Relaxed structures from a DFT study of Cd on Zn's site at the Zn core of the 30° Shockley partial in ZnTe (F-43m)

They can include metastable forms and reference structures, such as a clean host or a free molecule. Learned potentials proposed many of the starting structures, and made any amorphous part.

The defect in the perfect supercell (CdTe288Zn287, charge +2), relaxed in r2SCAN:
576
Lattice="22.469 -21.184 0 22.469 21.184 0 0 0 17.2967" pbc="T T T"
Te 22.469 -18.537 0
Zn 24.965 -17.657 0.001
Te 17.475 -15.002 0
Te 24.962 -15.008 0
Zn 19.971 -14.123 0.001
Zn 27.458 -14.128 0.001
Te 12.483 -11.473 -0.001
Te 19.97 -11.474 0
Te 27.454 -11.479 0.001
Zn 14.979 -10.592 0
Zn 22.466 -10.595 0
Zn 29.95 -10.599 0.002
Te 14.979 -7.943 -0.001
Te 22.464 -7.945 -0.001
Te 29.925 -7.948 0.012
Zn 9.988 -7.062 0
Zn 17.474 -7.063 0
Zn 24.959 -7.063 0.001
Zn 32.414 -7.064 0.022
Te 9.988 -4.413 0
Te 17.476 -4.414 -0.001
Te 24.965 -4.414 -0.001
Te 32.453 -4.413 0.001
Te 39.948 -4.415 0
Zn 4.995 -3.532 0
Zn 12.483 -3.532 0
Zn 19.972 -3.534 0
Zn 27.46 -3.533 0
Zn 34.938 -3.498 0.021
Te 4.994 -0.883 0
Te 12.484 -0.883 0
Te 19.974 -0.885 -0.001
Te 27.462 -0.883 -0.001
Te 34.945 -0.854 0.01
Te 42.443 -0.882 0
Zn 0.001 -0.002 0.001
Zn 7.49 -0.003 0.001
Zn 14.98 -0.004 0
Zn 22.47 -0.003 0
Zn 29.958 -0.001 0
Zn 37.449 0.006 0.002
Te 7.49 2.646 0
Te 14.981 2.646 0
Te 22.471 2.646 -0.001
Te 29.959 2.649 -0.001
Te 37.448 2.655 0.001
Zn 9.986 3.525 0.001
Zn 17.478 3.523 -0.001
Zn 24.966 3.529 0
Zn 32.453 3.535 0
Zn 39.945 3.533 0.001
Te 9.986 6.174 0
Te 17.479 6.172 0
Te 24.968 6.178 -0.001
Te 32.455 6.183 -0.001
Zn 12.483 7.055 0.001
Zn 19.974 7.057 0
Zn 27.463 7.06 0
Zn 34.951 7.062 0
Te 12.483 9.705 0
Te 19.976 9.707 0
Te 27.464 9.709 -0.001
Zn 14.993 10.549 0.022
Zn 22.472 10.59 0
Zn 29.959 10.592 0
Te 22.476 13.239 -0.001
Te 29.961 13.241 -0.001
Zn 17.516 14.119 0.021
Zn 24.97 14.121 0
Te 24.968 16.77 0
Zn 19.975 17.652 0.001
Te 15.051 13.186 0.117
Zn 21.22 -17.656 2.163
Te 21.218 -15.006 2.162
Te 28.71 -15.006 2.162
Zn 16.227 -14.122 2.163
Zn 23.714 -14.126 2.163
Te 16.226 -11.473 2.162
Te 23.713 -11.477 2.162
Te 31.206 -11.476 2.161
Zn 11.235 -10.592 2.162
Zn 18.722 -10.593 2.162
Zn 26.208 -10.596 2.164
Te 11.236 -7.943 2.161
Te 18.722 -7.944 2.161
Te 26.199 -7.946 2.166
Te 33.702 -7.945 2.162
Zn 13.731 -7.062 2.162
Zn 21.217 -7.064 2.162
Zn 28.689 -7.062 2.174
Zn 36.199 -7.064 2.199
Te 6.243 -4.413 2.162
Te 13.732 -4.413 2.161
Te 21.221 -4.415 2.161
Te 28.707 -4.412 2.163
Te 36.199 -4.413 2.162
Zn 8.739 -3.532 2.162
Zn 16.228 -3.533 2.162
Zn 23.716 -3.533 2.162
Zn 31.203 -3.531 2.163
Zn 38.697 -3.533 2.163
Te 1.25 -0.882 2.162
Te 8.739 -0.883 2.162
Te 16.229 -0.884 2.161
Te 23.718 -0.884 2.161
Te 31.205 -0.881 2.163
Te 38.696 -0.883 2.161
Zn 3.746 -0.001 2.163
Zn 11.235 -0.004 2.163
Zn 18.725 -0.005 2.161
Zn 26.214 -0.002 2.161
Zn 33.696 0.015 2.172
Zn 41.193 -0.002 2.162
Te 3.745 2.648 2.162
Te 11.235 2.645 2.163
Te 18.727 2.643 2.161
Te 26.215 2.648 2.161
Te 41.192 2.648 2.162
Te 33.7 2.661 2.165
Zn 6.242 3.529 2.163
Zn 13.732 3.524 2.163
Zn 21.222 3.527 2.162
Zn 28.71 3.53 2.162
Zn 36.199 3.534 2.164
Te 13.733 6.173 2.163
Te 21.224 6.176 2.161
Te 28.712 6.179 2.161
Te 36.199 6.182 2.162
Zn 16.235 7.036 2.171
Zn 8.738 7.058 2.162
Zn 23.719 7.059 2.162
Zn 31.206 7.063 2.162
Te 16.243 9.68 2.18
Te 23.721 9.708 2.161
Te 31.208 9.711 2.161
Zn 11.234 10.589 2.163
Zn 18.732 10.584 2.166
Zn 26.216 10.591 2.162
Te 18.755 13.235 2.18
Te 26.219 13.24 2.161
Zn 21.244 14.121 2.171
Zn 28.714 14.122 2.162
Te 21.226 16.771 2.163
Zn 23.721 17.653 2.163
Te 22.469 -18.536 4.324
Zn 24.965 -17.655 4.324
Te 17.474 -15.006 4.324
Te 24.965 -15.006 4.324
Zn 19.97 -14.125 4.325
Zn 27.461 -14.125 4.324
Te 12.482 -11.473 4.324
Te 19.97 -11.476 4.324
Te 27.461 -11.475 4.324
Zn 14.978 -10.593 4.324
Zn 22.465 -10.595 4.325
Zn 29.957 -10.594 4.324
Te 14.978 -7.944 4.323
Te 22.462 -7.946 4.325
Te 29.955 -7.944 4.324
Zn 9.989 -7.061 4.324
Zn 17.473 -7.063 4.324
Zn 24.956 -7.063 4.329
Zn 32.452 -7.063 4.324
Te 9.988 -4.413 4.324
Te 17.476 -4.414 4.323
Te 24.963 -4.413 4.324
Te 32.454 -4.413 4.323
Te 39.947 -4.415 4.324
Zn 4.996 -3.531 4.325
Zn 12.484 -3.533 4.324
Zn 19.972 -3.535 4.323
Zn 27.459 -3.531 4.325
Zn 34.95 -3.53 4.324
Te 4.995 -0.882 4.324
Te 12.484 -0.884 4.324
Te 19.974 -0.887 4.322
Te 27.46 -0.882 4.324
Te 34.95 -0.88 4.324
Te 42.442 -0.884 4.324
Zn 0 -0.002 4.324
Zn 7.491 -0.001 4.325
Zn 14.98 -0.005 4.324
Zn 22.469 -0.003 4.323
Zn 29.956 0 4.325
Zn 37.447 -0.001 4.324
Te 7.491 2.648 4.324
Te 14.981 2.644 4.324
Te 22.471 2.646 4.323
Te 29.958 2.65 4.324
Te 37.447 2.648 4.324
Zn 9.987 3.529 4.325
Zn 17.48 3.516 4.327
Zn 24.966 3.528 4.323
Zn 32.451 3.536 4.328
Zn 39.944 3.529 4.324
Te 9.987 6.178 4.324
Te 17.485 6.164 4.33
Te 24.968 6.178 4.322
Te 32.454 6.184 4.325
Zn 12.484 7.058 4.324
Zn 19.978 7.054 4.326
Zn 27.463 7.06 4.324
Zn 34.95 7.062 4.325
Te 12.485 9.708 4.324
Te 19.981 9.703 4.327
Te 27.465 9.709 4.323
Zn 14.983 10.583 4.328
Zn 22.476 10.588 4.326
Zn 29.96 10.593 4.324
Te 14.987 13.234 4.344
Te 22.485 13.237 4.33
Te 29.963 13.242 4.322
Zn 17.483 14.119 4.328
Zn 24.978 14.122 4.327
Te 24.97 16.771 4.324
Zn 19.974 17.651 4.324
Zn 21.22 -17.655 6.486
Te 21.22 -15.006 6.486
Te 28.711 -15.005 6.486
Zn 16.226 -14.124 6.486
Zn 23.716 -14.125 6.486
Te 16.226 -11.475 6.486
Te 23.716 -11.475 6.486
Te 31.207 -11.474 6.486
Zn 11.234 -10.591 6.486
Zn 18.721 -10.594 6.486
Zn 26.212 -10.594 6.486
Te 11.235 -7.943 6.486
Te 18.719 -7.945 6.486
Te 26.21 -7.944 6.486
Te 33.701 -7.944 6.486
Zn 13.731 -7.062 6.486
Zn 21.213 -7.064 6.486
Zn 28.707 -7.063 6.486
Zn 36.197 -7.061 6.486
Te 6.245 -4.412 6.486
Te 13.732 -4.414 6.486
Te 21.219 -4.415 6.486
Te 28.709 -4.413 6.486
Te 36.199 -4.412 6.486
Zn 8.74 -3.531 6.486
Zn 16.228 -3.534 6.486
Zn 23.715 -3.532 6.486
Zn 31.205 -3.532 6.486
Zn 38.697 -3.534 6.486
Te 1.249 -0.883 6.486
Te 8.74 -0.882 6.486
Te 16.229 -0.885 6.486
Te 23.717 -0.883 6.486
Te 31.206 -0.882 6.485
Te 38.696 -0.884 6.486
Zn 3.745 -0.001 6.487
Zn 11.236 -0.002 6.487
Zn 18.727 -0.01 6.487
Zn 26.212 0 6.486
Zn 33.701 0 6.486
Zn 41.193 -0.002 6.486
Te 3.745 2.648 6.486
Te 11.236 2.648 6.486
Te 18.73 2.637 6.486
Te 26.214 2.649 6.486
Te 41.193 2.647 6.486
Te 33.702 2.65 6.485
Zn 6.242 3.529 6.487
Zn 13.733 3.527 6.487
Zn 21.224 3.524 6.486
Zn 28.709 3.531 6.486
Zn 36.198 3.53 6.486
Te 13.734 6.176 6.486
Te 21.227 6.173 6.486
Te 28.711 6.18 6.486
Te 36.199 6.179 6.486
Zn 8.738 7.06 6.487
Zn 16.232 7.052 6.487
Zn 23.722 7.057 6.486
Zn 31.205 7.065 6.486
Te 16.235 9.701 6.486
Te 23.725 9.706 6.486
Te 31.207 9.713 6.486
Zn 11.235 10.59 6.487
Zn 18.73 10.586 6.487
Zn 26.219 10.59 6.486
Te 18.734 13.236 6.486
Te 26.226 13.239 6.486
Zn 21.229 14.12 6.487
Zn 28.719 14.123 6.486
Te 21.224 16.77 6.486
Zn 23.72 17.652 6.487
Te 22.469 -18.536 8.648
Zn 24.965 -17.655 8.648
Te 17.474 -15.006 8.647
Te 24.965 -15.006 8.648
Zn 19.97 -14.125 8.648
Zn 27.461 -14.125 8.648
Te 12.482 -11.473 8.648
Te 19.97 -11.476 8.647
Te 27.461 -11.475 8.648
Zn 14.978 -10.593 8.648
Zn 22.465 -10.595 8.647
Zn 29.957 -10.594 8.648
Te 14.978 -7.944 8.648
Te 22.462 -7.946 8.646
Te 29.955 -7.944 8.647
Zn 9.989 -7.061 8.649
Zn 17.473 -7.063 8.649
Zn 24.956 -7.063 8.644
Zn 32.452 -7.063 8.649
Te 9.988 -4.413 8.648
Te 17.476 -4.414 8.648
Te 24.963 -4.413 8.647
Te 32.454 -4.413 8.648
Te 39.947 -4.415 8.648
Zn 4.996 -3.531 8.648
Zn 12.484 -3.533 8.648
Zn 19.972 -3.535 8.649
Zn 27.459 -3.531 8.647
Zn 34.95 -3.53 8.648
Te 4.995 -0.882 8.648
Te 12.484 -0.884 8.648
Te 19.974 -0.887 8.649
Te 27.46 -0.882 8.647
Te 34.95 -0.88 8.647
Te 42.442 -0.884 8.648
Zn 0 -0.002 8.648
Zn 7.491 -0.001 8.648
Zn 14.98 -0.004 8.648
Zn 22.47 -0.003 8.649
Zn 29.956 0 8.647
Zn 37.447 -0.001 8.648
Te 7.491 2.648 8.648
Te 14.981 2.644 8.648
Te 22.471 2.646 8.649
Te 29.958 2.65 8.647
Te 37.447 2.648 8.647
Zn 9.987 3.529 8.648
Zn 17.48 3.517 8.646
Zn 24.966 3.528 8.649
Zn 32.451 3.536 8.644
Zn 39.944 3.529 8.648
Te 9.988 6.178 8.648
Te 17.485 6.164 8.642
Te 24.968 6.178 8.649
Te 32.454 6.184 8.646
Zn 12.484 7.058 8.649
Zn 19.978 7.054 8.647
Zn 27.463 7.06 8.649
Zn 34.95 7.062 8.647
Te 12.485 9.708 8.648
Te 19.981 9.703 8.645
Te 27.465 9.709 8.649
Zn 14.983 10.583 8.646
Zn 22.476 10.588 8.647
Zn 29.96 10.593 8.649
Te 14.987 13.234 8.628
Te 22.485 13.237 8.642
Te 29.963 13.242 8.649
Zn 17.483 14.119 8.645
Zn 24.978 14.122 8.646
Te 24.97 16.771 8.648
Zn 19.974 17.651 8.648
Zn 21.22 -17.656 10.81
Te 21.218 -15.006 10.809
Te 28.71 -15.006 10.81
Zn 16.227 -14.122 10.809
Zn 23.714 -14.126 10.81
Te 16.226 -11.473 10.809
Te 23.713 -11.477 10.809
Te 31.206 -11.476 10.81
Zn 11.235 -10.592 10.81
Zn 18.722 -10.593 10.81
Zn 26.208 -10.596 10.809
Te 11.236 -7.943 10.81
Te 18.722 -7.944 10.81
Te 26.199 -7.946 10.805
Te 33.702 -7.945 10.809
Zn 13.731 -7.062 10.811
Zn 21.218 -7.064 10.81
Zn 28.689 -7.062 10.799
Zn 36.199 -7.064 10.774
Te 6.243 -4.413 10.81
Te 13.732 -4.413 10.81
Te 21.221 -4.415 10.81
Te 28.707 -4.412 10.808
Te 36.199 -4.413 10.809
Zn 8.739 -3.532 10.81
Zn 16.228 -3.533 10.811
Zn 23.716 -3.533 10.81
Zn 31.203 -3.531 10.809
Zn 38.697 -3.533 10.81
Te 1.251 -0.882 10.809
Te 8.739 -0.883 10.81
Te 16.229 -0.884 10.81
Te 23.718 -0.884 10.81
Te 31.205 -0.881 10.808
Te 38.696 -0.883 10.81
Zn 3.746 -0.001 10.81
Zn 11.235 -0.004 10.81
Zn 18.726 -0.005 10.811
Zn 26.214 -0.002 10.811
Zn 33.696 0.015 10.8
Zn 41.193 -0.002 10.811
Te 3.746 2.648 10.809
Te 11.235 2.645 10.809
Te 18.727 2.643 10.811
Te 26.215 2.648 10.81
Te 41.192 2.648 10.809
Te 33.7 2.661 10.806
Zn 6.242 3.529 10.81
Zn 13.732 3.525 10.81
Zn 21.222 3.527 10.811
Zn 28.71 3.53 10.81
Zn 36.199 3.534 10.808
Te 13.733 6.173 10.809
Te 21.224 6.176 10.811
Te 28.712 6.179 10.81
Te 36.199 6.183 10.809
Zn 16.235 7.036 10.802
Zn 8.738 7.058 10.811
Zn 23.719 7.059 10.811
Zn 31.206 7.063 10.81
Te 16.243 9.681 10.792
Te 23.721 9.708 10.811
Te 31.208 9.711 10.81
Zn 11.234 10.589 10.81
Zn 18.732 10.584 10.807
Zn 26.216 10.591 10.811
Te 18.755 13.235 10.792
Te 26.219 13.24 10.811
Zn 21.244 14.122 10.802
Zn 28.714 14.123 10.811
Te 21.226 16.771 10.809
Zn 23.721 17.653 10.81
Te 15.052 13.186 12.854
Te 22.469 -18.537 12.971
Zn 24.965 -17.657 12.972
Te 17.475 -15.002 12.971
Te 24.962 -15.008 12.971
Zn 19.971 -14.123 12.972
Zn 27.458 -14.128 12.972
Te 12.483 -11.473 12.972
Te 19.97 -11.474 12.972
Te 27.454 -11.479 12.97
Zn 14.979 -10.592 12.972
Zn 22.466 -10.595 12.972
Zn 29.95 -10.599 12.97
Te 14.979 -7.943 12.972
Te 22.464 -7.945 12.972
Te 29.925 -7.948 12.959
Zn 9.988 -7.062 12.973
Zn 17.474 -7.063 12.972
Zn 24.959 -7.063 12.972
Zn 32.414 -7.064 12.95
Te 9.988 -4.413 12.972
Te 17.476 -4.414 12.972
Te 24.965 -4.414 12.972
Te 32.453 -4.413 12.97
Te 39.948 -4.415 12.972
Zn 4.995 -3.532 12.973
Zn 12.483 -3.532 12.973
Zn 19.973 -3.534 12.973
Zn 27.46 -3.533 12.972
Zn 34.938 -3.498 12.951
Te 4.994 -0.883 12.972
Te 12.484 -0.883 12.972
Te 19.974 -0.885 12.972
Te 27.462 -0.883 12.972
Te 34.945 -0.854 12.961
Te 42.444 -0.882 12.972
Zn 0.001 -0.002 12.972
Zn 7.49 -0.003 12.972
Zn 14.98 -0.004 12.973
Zn 22.47 -0.003 12.973
Zn 29.958 -0.001 12.972
Zn 37.449 0.006 12.97
Te 7.49 2.646 12.972
Te 14.981 2.646 12.972
Te 22.471 2.646 12.972
Te 29.959 2.649 12.972
Te 37.448 2.655 12.97
Zn 9.986 3.525 12.972
Zn 17.478 3.523 12.973
Zn 24.966 3.529 12.973
Zn 32.453 3.535 12.972
Zn 39.945 3.533 12.971
Te 9.986 6.174 12.972
Te 17.479 6.172 12.972
Te 24.968 6.178 12.972
Te 32.455 6.183 12.972
Zn 12.483 7.055 12.972
Zn 19.974 7.057 12.973
Zn 27.463 7.06 12.973
Zn 34.951 7.062 12.972
Te 12.483 9.705 12.972
Te 19.976 9.707 12.972
Te 27.464 9.709 12.972
Zn 14.993 10.549 12.952
Zn 22.472 10.59 12.973
Zn 29.959 10.592 12.973
Te 22.476 13.239 12.972
Te 29.961 13.241 12.972
Zn 17.516 14.119 12.952
Zn 24.971 14.121 12.973
Te 24.968 16.77 12.972
Zn 19.975 17.652 12.972
Zn 21.225 -17.65 15.135
Te 21.221 -15.002 15.134
Te 28.699 -15.017 15.134
Zn 16.227 -14.122 15.134
Zn 23.717 -14.124 15.135
Te 16.227 -11.473 15.134
Te 23.714 -11.475 15.134
Te 31.182 -11.501 15.134
Zn 11.235 -10.592 15.135
Zn 18.723 -10.593 15.134
Zn 26.21 -10.595 15.135
Te 33.562 -7.996 15.134
Te 11.236 -7.943 15.134
Te 18.722 -7.944 15.134
Te 26.205 -7.946 15.134
Zn 13.731 -7.062 15.135
Zn 21.218 -7.064 15.134
Zn 28.7 -7.064 15.135
Cd 36.198 -7.07 15.134
Te 6.243 -4.413 15.134
Te 13.732 -4.413 15.134
Te 21.221 -4.415 15.134
Te 28.709 -4.414 15.134
Te 36.2 -4.271 15.134
Zn 8.739 -3.532 15.135
Zn 16.228 -3.533 15.135
Zn 23.716 -3.533 15.134
Zn 31.205 -3.532 15.134
Zn 38.722 -3.499 15.135
Te 1.248 -0.885 15.134
Te 8.739 -0.883 15.134
Te 16.229 -0.884 15.134
Te 23.718 -0.884 15.134
Te 31.207 -0.882 15.134
Te 38.709 -0.855 15.134
Zn 3.744 -0.005 15.135
Zn 11.235 -0.003 15.135
Zn 18.725 -0.005 15.135
Zn 26.214 -0.002 15.134
Zn 33.7 0.008 15.134
Zn 41.205 0.013 15.135
Te 3.741 2.643 15.134
Te 11.235 2.646 15.134
Te 18.727 2.643 15.134
Te 26.215 2.648 15.134
Te 33.702 2.656 15.134
Te 41.197 2.659 15.134
Zn 6.237 3.519 15.135
Zn 13.732 3.526 15.135
Zn 21.222 3.527 15.135
Zn 28.71 3.53 15.134
Zn 36.199 3.534 15.134
Te 13.732 6.175 15.134
Te 21.223 6.177 15.134
Te 28.711 6.179 15.134
Te 36.2 6.182 15.134
Zn 8.726 7.038 15.135
Zn 16.23 7.053 15.135
Zn 23.719 7.059 15.135
Zn 31.206 7.063 15.134
Te 16.23 9.703 15.134
Te 23.72 9.709 15.134
Te 31.208 9.712 15.134
Zn 11.207 10.55 15.135
Zn 18.726 10.587 15.135
Zn 26.216 10.591 15.135
Te 18.729 13.238 15.134
Te 26.219 13.24 15.134
Zn 21.225 14.12 15.135
Zn 28.713 14.122 15.135
Te 21.222 16.77 15.134
Zn 23.718 17.65 15.135
